Computed values

gas-phase ion-pair formation e⁻ + n-C4H10 → nPr⁺ (rearranged) + CH3⁻ + e⁻, parent molecule: butane; PBE0-D3(BJ)//ωB97X-D3(BJ) (remark: not checked against measurements); thermodynamic threshold (T = 0 K) 10.94 eV
gas-phase dissociative ionization e⁻ + SnH2(OMe2) → SnH2 + Me2O⁺ + 2 e⁻; B2GP-PLYP-D3(BJ)//ωB97X-D3(BJ) (remark: not checked against measurements); thermodynamic threshold (T = 0 K) 10.50 eV